DFT results

Ca$_3$Pd$_2$ in R-3 | HISS | density of states within about 0.4 eV of the Fermi level: 0.351 states/eV per atom
La5Ru2Sn in Fmmm | r²SCAN | density of states within about 0.4 eV of the Fermi level: 0.838 states/eV per atom
Y$_7$Pt$_3$ in P6$_3$mc, C$_{i}^{×}$ defect, 40 atoms per supercell | HSE | density of states within about 0.4 eV of the Fermi level: 1.055 states/eV per atom
Ta$_2$BP in P6$_3$/mmc | DFT-LDA | density of states within about 0.4 eV of the Fermi level: 0.236 states/eV per atom
Au$_5$Ag$_4$ in I4/mmm, Ag$_{i}^{×}$ defect, 27 atoms per supercell | DFT-LDA | density of states within about 0.4 eV of the Fermi level: 0.294 states/eV per atom
SrPt$_2$ZnIn in I-4m2, Cu$_{Zn}$ defect, 1/5 substitution | vdW-DF3-opt1 | density of states within about 0.4 eV of the Fermi level: 0.432 states/eV per atom
V2MoB4 in Immm | SG4 | density of states within about 0.4 eV of the Fermi level: 0.415 states/eV per atom
AuCu$_6$Sn$_5$ in Pm, Sn$_{Cu}^{×}$ defect (next to 1 Au, 2 Cu and 5 Sn), 24 atoms per supercell | HSE | density of states within about 0.4 eV of the Fermi level: 0.283 states/eV per atom
BaCu$_2$P$_2$ in P4/nmm | optPBE-vdW | density of states within about 0.4 eV of the Fermi level: 0.364 states/eV per atom
antiperovskite MgCo$_3$C in Pm-3m, Cu$_{Mg}$ defect, 12.5% Cu-doped | HSE (remark: doubtful: the cell isn't fully relaxed) | density of states within about 0.4 eV of the Fermi level: 0.348 states/eV per atom | spin polarisation near the Fermi level: -48.00 % | net spin moment of the cell: 42.59 μB | largest spin moment on one atom: 1.880 μB
WPd$_7$ in I4/mmm, Au$_{Pd}$ defect (next to 8 Pd and 4 W), 1/28 substitution | TM | density of states within about 0.4 eV of the Fermi level: 0.860 states/eV per atom
Ti$_2$Pt$_9$In in P4/mmm, V$_{Ti}^{×}$ defect, 24 atoms per supercell | r²SCAN | density of states within about 0.4 eV of the Fermi level: 0.616 states/eV per atom
BaAuAl6 in P4/mmm | GGA-PBEsol | density of states within about 0.4 eV of the Fermi level: 0.258 states/eV per atom
NiCu$_5$In$_2$ in P4/mmm, O$_{i}^{×}$ defect, 32 atoms per supercell | r²SCAN | density of states within about 0.4 eV of the Fermi level: 0.354 states/eV per atom
Zr$_2$Co$_3$Al in P6$_3$/mmc | DFT-LDA | density of states within about 0.4 eV of the Fermi level: 0.986 states/eV per atom
La2Cu3Ga6 in P31m | GGA-PBEsol | density of states within about 0.4 eV of the Fermi level: 0.535 states/eV per atom